First-principles data

| compound | space group | system | theory | result |
|---|---|---|---|---|
| As4GeS8 | F-43m, cubic | pressurized to 4.5 GPa | DFT (r2SCAN) | harmonic average of the effective mass of holes over crystal directions 0.592 m_e; median optical excitation energy 3.924 eV |
| Cs4Se2TeS3 | Cc, monoclinic | P1 ordering, 62% unlike pairs | DFT (r2SCAN) | harmonic average of the effective mass of holes over crystal directions 2.954 m_e |